tetragonal SnGa3Ba in I4mm, No. 107
functional: DFT (r2SCAN)
density: 6.19 g/cm³
energy above competing phases: 18 meV/atom
cohesive energy: 3.23 eV/atom
states at Fermi level: 0.23 per eV per atom

orthorhombic Ni4Sc3Si4 in Immm, No. 71
functional: DFT (r2SCAN)
bulk modulus: 151 GPa

cubic Bi4Ag3Dy3 in I-43d, No. 220
functional: DD-r²SCANH
remark: 4f levels left out
excess of the least direct gap over the band gap by DD-r2SCANH: 0.17 eV

orthorhombic BaP10 in Cmc2_1, No. 36
functional: hybrid DFT (HSE06)
calculated least direct gap: 2.03 eV
calculated band gap with spin-orbit coupling: 1.96 eV
density: 2.94 g/cm³

(11-2)-oriented monoclinic ZnCu2Ce2 surface in C2/m, No. 12
functional: RPBE
adsorption energy of H by RPBE: -0.452 eV
adsorption energy of CO by RPBE: -2.04 eV
adsorption energy of H less that of CO by RPBE: 1.59 eV

orthorhombic Mg3Li13 in Amm2, No. 38
functional: r²SCAN+rVV10
magnetic moment: 0.00 μB/atom

SrCu2Al3 in P6/mmm
functional: DFT (r2SCAN)
formation energy: -0.32 eV/atom

CaNi2Hg in Pmma
functional: DFT (r2SCAN)
magnetic moment: 0.00 μB/atom